First-principles data

SiO$_2$ glass of ordinary density modelled by the bond-switching method, reaction Si-O + HBr → Si-Br + H-O of one molecule with one Si-O bond, at one Si–O–Si linkage of 133°, 1.63 Å breaking bond selected for a low-energy final state, target Si bonded to 4 O, leaving O to 2 Si
functional: PBE0-D3(BJ) on r2SCAN+rVV10 geometries
remark: not checked against measurements; the glass is a bond-switching model
pre-reactive complex energy relative to the separated reactants (free molecule and empty glass): -0.50 eV

HCl adsorbed on a MnP-type RhSi(011) slab (axes b < a < c), Si-terminated and precovered with 8.8 Cl per nm², slab cell with a surface area of 1.58 nm²
functional: optB88-vdW//rev-vdW-DF2
remark: the same calculation in rev-vdW-DF2 missed its lab check on clean surfaces
adsorption energy E$_{ads}$ (negative = bound): -0.23 eV

adsorbate-free Ta (110) facet, F atom (bonded to 3 Ta of the surface) of reacted HF (split into F (on Ta) and H (on Ta)), surface concentration Γ = 0.81 nm⁻²
functional: r2SCAN+rVV10
remark: other products may be lower
min. F-Ta bond length (to surface): 2.23 angstrom
longest F–Ta bond length to the surface: 2.25 angstrom
z coordinate relative to the highest non-hydrogen atom of the slab without adsorbate: 1.4 angstrom

Mo interstitial in a-ZrO$_2$, charge q = +1, E$_F$ − E$_{VBM}$ = E$_g$/2, mean of the per-cell minimum-energy sites
functional: DFT (r2SCAN)
remark: not checked against measurements; a learned potential made the glass; charge or spin leaves the guest in some cells
solution energy with respect to elemental bulk Mo: 1.83 eV
E$_{sol}$ (ref. free Mo atom): -3.79 eV

cubic rocksalt (B1) ZnO doped with gallium on 8.33% of the cation sites, charge-balanced by vacancies on 4.17% of the cation sites, zero pressure, one Zn$_{42}$Ga$_4$O$_{48}$ SQS
functional: r2SCAN+rVV10
a: 4.244 angstrom

reaction Rh(MeCp)(chd)* → Rh(chd)* + (MeCp)* on Rh(100), chd: 1,3-cyclohexadiene
functional: r2SCAN+rVV10//rev-vdW-DF2
remark: the same calculation in rev-vdW-DF2 missed its lab check; an adsorbed state has a lower form, perhaps behind a barrier; the path may rise further; only an estimate, as no saddle converged
barrier height from the adsorbed reactant to the transition state: 0.23 eV

isolated Ni adatom on Ir(110)
functional: DFT (PBEsol)
remark: the same calculation in r2SCAN+rVV10 missed its lab check on metal adatoms
adatom binding energy relative to the free atom (negative = bound): -5.575 eV

monoclinic HfO$_2$, Hg-on-Hf substitution (Hg$_\text{Hf}$), charge -1, spin 1/2, about C1 symmetry, nucleus: Hf with 7 O at 2.01 to 2.32 Å, 4.65 Å from the atom with the most spin
functional: DD-PBE0 on HSE06 geometries
local spin population from Voronoi analysis: 0.003 electrons